DFT results

Calculations on monoclinic manganese metavanadate with GGA-PBEsol yield a mean bond length between the Mn site and its 2 nearest neighbours of 1.978 Å.
With GGA-PBEsol, we obtain for H$_4$MnO$_2$Cl$_2$ (C2/m) (remark: not the ground state) a mean bond length between the Mn site and its 2 nearest neighbours of 2.090 Å.